{"formula": "Sn_6 on fully CH3-terminated Si(111) (one CH3 on each top Si atom)", "case": "lowest-energy isomer identified, without surface reaction", "xc": "HSE06+D3(BJ)//r2SCAN+rVV10", "remark": "the same calculation in r2SCAN+rVV10 missed its lab check", "Eb/n relative to isolated adatoms (positive = attractive) [eV]": 2.27, "energy released per atom on forming the adsorbed cluster from free gas-phase atoms (positive if exothermic) [eV]": 2.75, "dissociation energy into adsorbed 4-atom and 2-atom clusters [eV]": 3.83}
{"formula": "beta-Ga2O3", "sg": "C2/m", "case": "Li on Ga's site next to Zn on Ga's site, charge 0, spin 1/2, on the Ga site with 4 O at a mean 1.84 Å and the Ga site with 4 O at a mean 1.84 Å, about C1 symmetry", "xc": "r2SCAN on HSE06 geometries", "sum of Ga atomic spin populations [electrons]": -0.02, "sum of Li atomic spin populations [electrons]": 0.00, "sum of O atomic spin populations [electrons]": 1.02, "sum of Zn atomic spin populations [electrons]": 0.00}
{"formula": "Ge-H cleavage reaction between the NH2O⁻ anion and SiGe in aqueous media (cluster model: GeH2(SiH3)-H)", "case": "3 additional explicit H₂O, etchant at 1 mol L⁻¹, associative reaction path", "xc": "LC-ωPBE-D3(BJ)/SMD//B3LYP-D4", "remark": "this method missed its lab check; ωB97M-V's barriers for Ge and SiGe are far above those from measured etch rates", "free energy of activation ΔG_act (25 °C, max. rise from reactants or any prior minimum) [kJ mol⁻¹]": 127.3, "lg(k/s⁻¹) per bond from Eyring theory at 25 °C and c(etchant) = 1 mol/L": -9.5}
{"formula": "α-cristobalite SiO2(101) with a single-silanol density of 4.9 nm⁻²", "case": "band of the O-H stretch of OH bonded to Si (one mode per cell) at the reacting site before the step B-O-H* + Hf(NMe2)4 → B-O-Hf(NMe2)3* + HNMe2 (earlier: BCl3 binds at O-H and loses Cl as HCl, then H2O replaces the grafted group's Cl with OH, releasing HCl (twice)), slab model with a cell area of 1.6 nm²", "xc": "GGA-PBEsol", "remark": "not checked against measurements; rough, from few k-points", "absolute IR intensity A per cell (E ∥ surface, both directions summed) [km/mol]": 170}
{"formula": "amorphous phase of In-Ga-Zn-O with 3:1:1 cation stoichiometry", "case": "O atom (neighbours In at 2.03 Å (which has 5 O), In at 2.04 Å (5 O), In at 2.16 Å (6 O); 3.88 Å from the defect) at an O vacancy (charge 0; the missing O was bonded to 1 In and 2 Ga; nearest metals In at 1.4 Å, Ga at 1.8 Å, Ga at 2.3 Å, In at 3.5 Å and In at 3.5 Å)", "xc": "LAK on r2SCAN geometries", "remark": "such values missed their lab check; a learned potential made the glass; it may ionize in a larger cell", "nuclear quadrupole coupling constant C_Q of ¹⁷O [MHz]": 5.38, "electric-field-gradient (EFG) asymmetry η": 0.15}
{"formula": "aqueous cleavage of the Si-H bond of Si-H on the dimer of a nine-atom cage cut from Si(100) and capped with H (a cluster model of silicon) by NH2O⁻", "case": "3 additional explicit H₂O, etchant at 1 mol L⁻¹, associative reaction path", "xc": "r2SCAN-D4/SMD//B3LYP-D4", "remark": "this method missed its lab check", "free energy of the pre-reaction complex with respect to the isolated reactants at 25 °C [kJ mol⁻¹]": 23.3, "Gibbs free energy of the first transition state (Si-O bond formation) relative to the separated reactants at 25 °C [kJ mol⁻¹]": 25.5, "free energy of the adduct intermediate relative to the isolated reactants at 25 °C [kJ mol⁻¹]": 9.7, "free energy of the second transition state (Si–H bond breaking and hydrogen transfer) with respect to the isolated reactants at 25 °C [kJ mol⁻¹]": 73.5, "G(product complex) − G(separated reactants) at 25 °C [kJ mol⁻¹]": -46.3}
{"formula": "interstitial H near the Ge(001)/GeO2 interface", "case": "depth of 0.3 Å in amorphous GeO2 from interface 2, 1 O neighbor(s) in charge state +1, 1 Ge neighbor(s) in charge state -1", "xc": "TASK", "remark": "one site in one model; its rebonding leaves an atom further out short of a bond; the same calculation in HSE06 missed its lab check", "effective correlation energy U for defect charge q = 0 [eV]": -0.91}
{"formula": "freestanding Hf0.5Zr0.5O2 membrane with (001) faces and 6 cation layers, derived from the antipolar orthorhombic Pbca polymorph", "case": "hkl referred to a 10.0×5.2×5.1 Å cell, Hf/Zr alternating planes, clean surfaces, 2 Y substituting Hf and 1 O vacancy per 53 Å², dopants in cation layer 2", "xc": "LDA on r2SCAN+rVV10 geometries", "remark": "the same calculation in r2SCAN+rVV10 missed its lab check; includes a lasting rearrangement of the host; includes a rearrangement of a face with the dopants in the middle", "energy of segregation from the film centre (negative if exothermic) [eV per Y]": -0.607}
{"formula": "the reaction cyclo[CCCHCHCHCH]* → cyclo[CCCCHCHCH]* + H* on Si/Ti-terminated C54-TiSi2(131) (axes a < b < c)", "xc": "RPBE//rev-vdW-DF2", "remark": "not checked against measurements", "reaction energy at infinite separation of the adsorbed species [eV]": 0.71}
{"formula": "bare Rh(111)", "case": "surface Rh atom (bonded to 9 Rh, and to C of the adsorbate; 0.1 Å above the adsorbate-free surface's top heavy atom; one of 6 alike) beside the adsorbed product of the step Co(C5H5)(CO)* → Co(C5H5)* + CO* (earlier: CoCp(CO)2 dissociates at its bond to CO), coverage 1.01 per nm²", "xc": "RPBE ΔSCF on r2SCAN+rVV10 geometries", "remark": "its lab check passed, but had no case like this; may be in another magnetic state; the product may have lower forms", "BE(Rh 3d5/2) relative to the Fermi edge with single-line experimental calibration [eV]": 306.90, "rhodium 3d5/2 core-electron binding energy shift (ΔCEBE) from the same level in the substrate [eV]": -0.32}
{"formula": "isolated Hf adatom on Ag(111) at an A step (square microfacet)", "xc": "r2SCAN+rVV10", "remark": "the adatom is metastable, as it's lower once it enters or rearranges the surface", "relative energy of the lower-edge step site (terrace = 0) [eV]": -1.014}
{"formula": "TiN", "sg": "#225", "case": "ordered Sc-for-Ti substitution (1 per 8 Ti sites), neutral Ti7ScN8 cell of symmetry Fm-3m, in tension along [100], other stresses relaxed", "xc": "r²SCAN", "shortest interatomic distance d(Ti–N) at the highest stress for pairs that were neighbours before straining [Å]": 2.05, "maximum Ti–N bond length at peak stress (bonds as defined in the unstrained crystal) [Å]": 2.45, "shortest interatomic distance d(Sc–N) at the highest stress for pairs that were neighbours before straining [Å]": 2.13, "maximum Sc–N bond length at peak stress (bonds as defined in the unstrained crystal) [Å]": 2.48}
{"formula": "bare Co(0001) facet", "case": "reaction Br* + H* → HBr (ligand's removal by adsorbed hydrogen; following HBr → Br* + H*), 0.84 nm² simulation cell", "xc": "r2SCAN+rVV10", "Bader charge on the reacting Br atom in the transition state [e]": -0.14, "Bader charge on the reacting H atom in the transition state [e]": 0.16}
{"formula": "wurtzite AlN", "sg": "P63mc", "case": "B on Al's site next to Ge on Al's site, charge +1, Cs symmetry, local vibrational mode: the highest of 2, mostly of atoms other than the defect's B, in a phonon gap", "xc": "r²SCAN", "remark": "its lab check passed, but had no case like this", "wave number within the harmonic approximation [cm⁻¹]": 608}
{"formula": "a Ga vacancy near the interface of amorphous HfO2 on amorphous InGaZnO4", "case": "1.0 Å into the amorphous InGaZnO4 from interface 1", "xc": "HSE", "remark": "one site in one model; a metastable level; includes a wider rearrangement of the stack; an unsure charge correction; a broken-symmetry spin state; this method missed its lab check", "(+4/+3) charge transition level above the VBM of amorphous InGaZnO4 [eV]": 1.35, "(+2/+1) charge transition level above the VBM of amorphous InGaZnO4 [eV]": 1.54}
{"formula": "rutile TiO2", "sg": "#136", "case": "Au(Ti) defect, m = 1 μB (q = 0) and 0 μB (q = -1), metastable geometry for q = 0 and -1", "xc": "DD-r2SCAN", "remark": "one charge is never the lowest (negative U); depends on the cell's size; a lower state was found; such values missed their lab check", "PL FWHM (0 K, electron capture, initial charge 0) [eV]": 0.51}